Simulation summary

[HSE06 with spin-orbit coupling] magnesium metasilicate (MgSiO3) in Pbca: computed bandgap energy = 6.76 eV; vs measured: band gap 8.8 eV (enstatite, 300 K, normal-incidence specular reflectance)
[r²SCAN] In5Ge in Cmmm: formation energy from the elements = 0.10 eV/atom
[r²SCAN] AgCdInS3 in Cm, (001) surface: surface energy σ = 0.45 J/m²
[r²SCAN] Ti3O(PO4)3 in P2_1/m: computed smallest direct gap = 0.23 eV
[r2SCAN+rVV10] Cu3GaTe4 in I-42m: average volume per atom = 25.6 Å3/atom
[r2SCAN+rVV10] CsKTe in P4/nmm, (001) surface: valence band maximum below the vacuum level = 3.24 eV
[HSE] CuHgMn2O6 in C2/m, temperature: 300: proportion of heat-carrying phonon scattering due to 4-phonon interactions at 300 K (Peierls-Boltzmann equation, HSE06 hybrid functional) = 7.6 %, HSE06 BTE mean free path Λ50 at 50% thermal conductivity accumulation at 300 K = 77.7 nm
[AMSET without the carriers' screening of phonons (r2SCAN's bands fitted to HSE06's, with spin-orbit coupling)] Ba3NbAs3O in Pnma: μh (AMSET, 600 K) = 5 cm² V⁻¹ s⁻¹, p-type PF_max (AMSET, 600 K) = 2.4 μW/(cm K²), p-type Seebeck coefficient S (10¹⁹ cm⁻³, 600 K, AMSET) = 378 μV K⁻¹, peak p-type ZT at 600 K with an assumed lattice thermal conductivity = 0.14, AMSET hole mobility along the second-best axis at 600 K = 6 cm² V⁻¹ s⁻¹, polar optical phonon scattering rate of holes in the pure crystal at 600 K = 338.9 per ps